In2Zn3Te6 (P3m1); SevenNet-l3i5+D3(BJ) (machine-learned potential); volume 30.8 Å³/atom
Al2Ga2AsP3 (Fmm2), +2% [010] uniaxial strain; SevenNet-l3i5 (machine-learned potential); volume 21.6 Å³/atom
MoW2Ta2 (Fmm2), -2.4% [001] uniaxial strain; rev-vdW-DF2; volume 16.4 Å³/atom
In2SeS (P-6m2), +3% equibiaxial strain in (0001); PBE+D3(BJ); volume 28.7 Å³/atom
Ba2AlTaO6 (Fm-3m); PBEsol; volume 12.5 Å³/atom
L12 FePd3; r²SCAN; volume 14.4 Å³/atom
TaReS4 (P-6m2); rVV10; volume 19.2 Å³/atom
Al4N3F3 (C2), -1% biaxial strain in the (001) plane; r²SCAN; volume 9.5 Å³/atom
In5P3As2 (R3m), -2.4% equibiaxial strain in (0001); GFN1-xTB (tight binding); volume 26.4 Å³/atom
Cd8Se5Te3 (P3m1), -2% equibiaxial strain in (0001); PBEsol; volume 29.8 Å³/atom
PbPt6Sb (P4/mmm), -0.75% [110] uniaxial strain; RPBE; volume 17.7 Å³/atom
SnZrPb2O6 (P4/mmm); revPBE; volume 14.8 Å³/atom